Simulation summary

We ran HSE06 on CdMg2Ti (P4/mmm, No. 123) (remark: not the ground state) and found that its density of states within about 0.2 eV of the Fermi energy is 0.313 states/eV per atom, its spin polarization P close to the Fermi level is -54.41 %, its VRH shear modulus G is 37.33 GPa, its Young's modulus (Voigt–Reuss–Hill average) is 91.23 GPa, its elastic stiffness constant C11 is 89.06 GPa and its elastic stiffness constant C12 is 41.71 GPa.

We ran PBEsol+SOC on Au2MgScSi2 (P-6m2, No. 187) and found that its density of states within about 0.2 eV of the Fermi energy is 0.322 states/eV per atom.

When AgGa2Sc (P4/mmm, No. 123) is calculated with PBEsol, the density of states within about 0.2 eV of the Fermi energy is 0.486 states/eV per atom, the average Fermi velocity is 6.554 10⁵ m/s, the VRH shear modulus G is 46.43 GPa, the Young's modulus (Voigt–Reuss–Hill average) is 119.6 GPa, the elastic stiffness constant C11 is 140.9 GPa and the elastic stiffness constant C12 is 66.29 GPa.

We ran r2SCAN on Ca2CuZnO4 (P4/mmm) and found that its density of states within about 0.2 eV of the Fermi energy is 0.096 states/eV per atom.